First-principles data

GFN1-xTB (tight binding) gives 2H-Ge (+2.4% biaxial strain in the (11-20) plane) an energy difference ΔE with respect to the unstrained lattice of 11.21 meV per atom and an average in-plane stress (tensile positive) of 2.984 GPa.
rVV10 gives ZrTeS4 (#10) (+3.6% shear strain between [100] and [010]) an energy difference ΔE with respect to the unstrained lattice of 0.980 meV per atom and a shear stress component of 0.358 GPa.
MS1 predicts that ZrTiPt2Si2 (#115) (-2.4% biaxial strain in the (100) plane, other dimensions held) has an energy difference ΔE with respect to the unstrained lattice of 27.59 meV per atom and an average in-plane stress (tensile positive) of -10.90 GPa.
MACE-MPA-0 (machine-learned potential) gives Cd3HgS2Te2 (P3m1) (+2% uniaxial strain along [0001], other dimensions held) an energy difference ΔE with respect to the unstrained lattice of 2.524 meV per atom and a uniaxial tensile stress (negative in compression) of 1.268 GPa.
sX-LDA predicts that HfZrPtSe6 (#156) (-1% biaxial strain in the (0001) plane) has an energy difference ΔE with respect to the unstrained lattice of 2.549 meV per atom and an average in-plane stress (tensile positive) of -1.757 GPa.
PET-MAD-S 1.6 (machine-learned potential) predicts that hexagonal WSi2 (#180) (+1.6% uniaxial strain along [11-20]) has an energy difference ΔE with respect to the unstrained lattice of 4.056 meV per atom and a uniaxial tensile stress (negative in compression) of 5.964 GPa.
r2SCAN+D3(BJ) predicts that YHBr2 (#194) (-1.2% biaxial strain in the (0001) plane) has an energy difference ΔE with respect to the unstrained lattice of 2.542 meV per atom and an average in-plane stress (tensile positive) of -1.568 GPa.
PBEsol predicts that Sc2InAlN4 (Cmmm) (-1% biaxial strain in the (100) plane) has an energy difference ΔE with respect to the unstrained lattice of 3.378 meV per atom and an average in-plane stress (tensile positive) of -4.816 GPa.
PBEsol gives MgCd2Hg2Te5 (R3m) (+1% biaxial strain in the (0001) plane) an energy difference ΔE with respect to the unstrained lattice of 1.517 meV per atom and an average in-plane stress (tensile positive) of 0.705 GPa.
GFN1-xTB (tight binding) predicts that Ag5BrI4 (#139) (+2% biaxial strain in the (110) plane, other dimensions held) has an energy difference ΔE with respect to the unstrained lattice of 8.895 meV per atom and an average in-plane stress (tensile positive) of 2.370 GPa.
MACE-MPA-0 (machine-learned potential) gives Mg2Y6Ga3Si (#107) (-2.4% biaxial strain in the (001) plane) an energy difference ΔE with respect to the unstrained lattice of 2.804 meV per atom and an average in-plane stress (tensile positive) of -0.606 GPa.
LDA predicts that chalcopyrite CdSnAs2 (+3% uniaxial strain along [110]) has an energy difference ΔE with respect to the unstrained lattice of 5.366 meV per atom and a uniaxial tensile stress (negative in compression) of 2.088 GPa.
PET-MAD-S 1.6 (machine-learned potential) gives K2NaIrH6 (#225) (-1.6% biaxial strain in the (110) plane) an energy difference ΔE with respect to the unstrained lattice of 1.472 meV per atom and an average in-plane stress (tensile positive) of -1.161 GPa.
HISS predicts that Ga2AlPSb2 (P3m1) (+2% biaxial strain in the (10-10) plane, other dimensions held) has an energy difference ΔE with respect to the unstrained lattice of 10.36 meV per atom and an average in-plane stress (tensile positive) of 3.081 GPa.
WC gives CdHgSTe (#25) (+1.6% biaxial strain in the (001) plane, other dimensions held) an energy difference ΔE with respect to the unstrained lattice of 5.020 meV per atom and an average in-plane stress (tensile positive) of 1.611 GPa.
PET-MAD-S 1.6 (machine-learned potential) predicts that Ag2GeS2Te (#36) (+3% shear strain between [010] and [001]) has an energy difference ΔE with respect to the unstrained lattice of 0.904 meV per atom and a shear stress component of 0.344 GPa.